| Compound | Symmetry | Functional | Remark | E_form [eV/atom] |
|---|---|---|---|---|
| monoclinic AgAl₅Co₂Ni₂ | P2/m, No. 10 | r²SCAN | - | -0.5 |
| tetragonal F₆Sr₂Zn | I4/mmm, No. 139 | HSE06 | - | -3.5 |
| tetragonal Ga₆Sr | P4/mmm, No. 123 | MS2 | doubtful: it includes the strain energy of another functional's geometry | -0.3 |
| LiYBr4 | P2/m | rev-vdW-DF2 | - | -2.0 |
| trigonal Mn₄TaTi | P-3m1, No. 164 | PBEsol | - | -0.3 |
| rhombohedral Al₂Cd₃O₆ | R3m, No. 160 | LDA | doubtful: it includes the strain energy of another functional's geometry | -1.9 |
| trigonal Al₃C₂P₂V | P-3m1, No. 164 | PBEsol | - | -0.2 |
| PrRhNiPbSb | P4/nmm | PET-OMat-S (machine-learned potential) | - | -0.6 |